DFT results

crystal	space group	method	remark	excess enthalpy over a mechanical mixture of P4/mmm PbSnSSe and P4/mmm PbSnSTe [meV/atom]
Pb4Sn4S4TeSe3	I4/mmm	LDA	doubtful: the cell and its end members may not have kept one structure	0.432